Computed values

When zincblende aluminum arsenide (F-43m, #216) is calculated with r²SCAN, the mean sound velocity (Debye average) is 3.85 km s⁻¹, the highest acoustic velocity v_max over all propagation directions is 6.45 km s⁻¹, the minimum sound velocity over all directions is 2.88 km s⁻¹, the acoustic impedance Z (polycrystal) is 22.4 MRayl and the Cahill minimum thermal conductivity κ_min at room temperature is 0.80 W/m-K.
We ran G0W0@r²SCAN on CsBeF3 (Pnma, #62) and found that its calculated G0W0 direct quasiparticle gap is 11.75 eV.
When Mg4ZnO5 (I4/m) (temperature: 300) is calculated with Boltzmann equation in r²SCAN+rVV10, the Tr(κ_L)/3 at room temperature from DFT (r2SCAN) and the Boltzmann transport equation is 19.96 W/m-K, the smallest principal value of the lattice thermal conductivity tensor at room temperature from r²SCAN with van der Waals interactions is 19.78 W/m-K, the lattice thermal conductivity anisotropy ratio κ_max/κ_min at room temperature (BTE, r2SCAN) is 1.03, the mean phonon Γ/ω at room temperature (r2SCAN BTE) is 1.28 % and the wave-like tunneling fraction of the lattice thermal conductivity at room temperature from the Boltzmann transport equation with r2SCAN is 3.74 %.
When CaGeTe2 (P4/mmm, #123) is calculated with HSE06, the V/N is 29.7 Å3/atom.
We ran r²SCAN on the (1 0 1) face of RhPdSn (Pnma, #62) and found that its specific surface energy is 1.37 J m⁻².
When BaSi4O9 (P-6c2, #188) is calculated with HSE06, the net magnetization is 0.00 Bohr magnetons per atom.
We ran r²SCAN on Ir2Si3 (P63/mmc, #194) and found that its density is 10.24 g/cm³, its E_hull (compound itself excluded from the hull) is 111 meV atom⁻¹, its cohesive energy is 6.22 eV per atom and its density of states at the Fermi level is 0.29 per eV per atom.
We ran r²SCAN on Mg2InPN4 (Pmn21, #31) and found that its incompressibility is 157 GPa.
When CuBe2GaS4 (I-42m, #121) is calculated with derived from AMSET without the carriers' screening of phonons (r²SCAN's bands fitted to HSE06's, with spin-orbit coupling), and from the phonons' Boltzmann equation (r²SCAN), the peak p-type ZT at 600 K with the lattice thermal conductivity scaled from 300 K is 0.082.
We ran r²SCAN+rVV10 on TeSe2 (C2) and found that its BTE-calculated LTC along the a axis at room temperature using r2SCAN is 1.11 W/m-K, its phonon thermal conductivity along b at room temperature from r²SCAN Boltzmann transport calculations is 1.57 W/m-K, its c-axis lattice thermal conductivity at room temperature from the Boltzmann transport equation with r2SCAN is 3.66 W/m-K, its phonon MFP at 50% of cumulative κ_L at room temperature from the Boltzmann transport equation with r2SCAN is 16.9 nm, its isotope-pure κ_ph at room temperature, averaged over directions (BTE, r2SCAN) is 2.14 W/m-K and its four-phonon contribution to the total scattering rate of heat-carrying phonons at room temperature (BTE, r2SCAN) is 7.9 %.
We ran r²SCAN on the (0 1 1) face of MnFe4Ga (P-1, #2) and found that its specific surface energy is 2.17 J m⁻².
We ran DD-r²SCANH with spin-orbit coupling on Mg2AlAsN4 (Pmn21, #31) and found that its calculated energy band gap is 4.89 eV.
We ran r²SCAN+rVV10 on Ta5B6 (Cmmm, #65) and found that its density is 13.83 g/cm³, its E_hull (compound itself excluded from the hull) is -1 meV atom⁻¹, its cohesive energy is 8.09 eV per atom and its density of states at the Fermi level is 0.23 per eV per atom.
When chalcopyrite ZnSiP2 (I-42d) (temperature: 300) is calculated with r²SCAN, the c-axis lattice thermal conductivity at room temperature from the Boltzmann transport equation with r2SCAN is 27.95 W/m-K and the increase in κ_L from natural abundance to isotopically pure at room temperature in r2SCAN is 3.5 %.
We ran r²SCAN+DMFT at 600 K with a fixed double counting, paramagnetic, with an assumed rate for phonons on ReNi (P4/mmm, #123) (remark: with mostly assumed scattering) and found that its dc resistivity ρ at T = 600 K (DMFT) is 13 μΩ·cm and its thermopower at 600 K from DMFT is -27.8 μV K⁻¹.
We ran r²SCAN with independent particles and r²SCANh's gap on HgZn2S3 (Fdd2, #43) (gap: own, wavelength: 589, thickness: 500) and found that its polarization anisotropy of the absorption onset is 0.04 eV, its α(589 nm) is 0.90 per μm, its maximum theoretical power conversion efficiency (PCE) of a solar absorber layer 500 nm thick is 19.9 % and its IPA optical dielectric constant is 6.03.
We ran HSE06+D3 on MoTe2 (molybdenum ditelluride) (R3m, #160) and found that its calculated energy band gap is 0.92 eV. As measured, MoTe2 (P63/mmc) has a band gap of 1.0 eV (indirect, bulk).
We ran r²SCAN, from the optical spectrum on Ti8C3N4 (C2/m, #12) and found that its intraband plasma frequency is 3.70 eV.
We ran r²SCAN on the (41-53) surface of Zr6CI12 (R-3) and found that its specific surface energy is 0.06 J m⁻².
When CuBS2 (I-42d, #122) (temperature: 600, carriers: holes, doping: 19) is calculated with AMSET, without screening, in r²SCAN with spin-orbit coupling, the AMSET-calculated hole mobility μ_h at 600 K is 21 cm²/Vs, the Seebeck coefficient calculated with AMSET at 600 K and a hole concentration of 10¹⁹ cm⁻³ is 553 μV K⁻¹ and the maximum p-type power factor at 600 K from AMSET is 34.1 μW/(cm K²).
We ran r²SCAN on LaNiP (P63/mmc) and found that its net magnetization is 0.00 Bohr magnetons per atom.
We ran r²SCAN on the (2 0 -1) face of Sr2Ag3In (Cm, #8) and found that its specific surface energy is 0.55 J m⁻².
We ran Boltzmann equation in r²SCAN on Ga2SiSe (I-42d, #122) and found that its wave-like tunneling fraction of the lattice thermal conductivity at room temperature from the Boltzmann transport equation with r2SCAN is 1.19 %, its lattice thermal conductivity anisotropy ratio κ_max/κ_min at room temperature (BTE, r2SCAN) is 1.10, its lattice contribution to the thermal conductivity along the least conducting axis at room temperature, calculated by solving the BTE with the r²SCAN functional is 10.70 W/m-K, its mean phonon Γ/ω at room temperature (r2SCAN BTE) is 0.83 % and its mean phonon thermal conductivity at room temperature calculated with the r2SCAN functional is 11.41 W/m-K.
We ran r²SCAN on the (2 0 1) face of LuNi4As2 (P42/mnm, #136) (spin-restricted) and found that its specific surface energy is 1.54 J m⁻².
When Fe2Co5Si (Pbam, #55) is calculated with r²SCAN, the density is 8.21 g/cm³, the E_hull (compound itself excluded from the hull) is 91 meV atom⁻¹, the cohesive energy is 4.88 eV per atom and the density of states at the Fermi level is 0.53 per eV per atom.
When the (1 2 1) face of Ba3Ir (Pnma, #62) is calculated with r²SCAN, the specific surface energy is 0.31 J m⁻².
We ran r²SCAN on the (310) surface of Bi2SiO5 (Cmc21) and found that its IP is 6.10 eV.
We ran r²SCANh on NiTe2O5 (Pnma, #62) and found that its site magnetic moment (max.) is 1.70 μB, its magnetization is 0.00 T and its energy of the lowest non-ferromagnetic order relative to the ferromagnetic state is -4 meV per magnetic atom.
We ran G0W0@r²SCAN on Ta3Te2 (R32) and found that its hot-electron lifetime at 2 eV (G0W0) is 3.6 fs, its inelastic mean free path (IMFP) of 2 eV electrons from G₀W₀ is 1.08 nm, its inelastic mean free path (IMFP) of 5 eV electrons from G₀W₀ is 0.4 nm, its G0W0 hole lifetime at 2 eV is 2.4 fs and its hole IMFP at 2 eV (G0W0) is 0.4 nm.
When the (0001) face of PbHf(BO3)2 (R-3, #148) is calculated with r²SCAN, the IP is 5.42 eV.
When Mg2CdSeS2 (Cmc21, #36) is calculated with AMSET without the carriers' screening of phonons (r²SCAN's bands fitted to HSE06's, with spin-orbit coupling), the AMSET-calculated hole mobility μ_h at 900 K is 1 cm²/Vs, the maximum p-type power factor at 900 K from AMSET is 2.9 μW/(cm K²), the Seebeck coefficient calculated with AMSET at 900 K and a hole concentration of 10¹⁹ cm⁻³ is 573 μV K⁻¹, the peak p-type ZT at 900 K with an assumed lattice thermal conductivity is 0.23, the AMSET-calculated p-type mobility at 900 K along the axis with the second-highest mobility is 1 cm²/Vs and the 1/τ_POP (holes, pure crystal, 900 K) is 627.8 per ps.
We ran AMSET without the carriers' screening of phonons (r²SCAN's bands fitted to HSE06's, with spin-orbit coupling) on chalcopyrite magnesium silicon arsenide (I-42d, #122) and found that its AMSET-calculated hole mobility μ_h at 600 K is 59 cm²/Vs, its maximum p-type power factor at 600 K from AMSET is 19.0 μW/(cm K²), its Seebeck coefficient calculated with AMSET at 600 K and a hole concentration of 10¹⁹ cm⁻³ is 340 μV K⁻¹, its peak p-type ZT at 600 K with an assumed lattice thermal conductivity is 0.56, its AMSET-calculated p-type mobility at 600 K along the axis with the second-highest mobility is 49 cm²/Vs and its 1/τ_POP (holes, pure crystal, 600 K) is 50.2 per ps.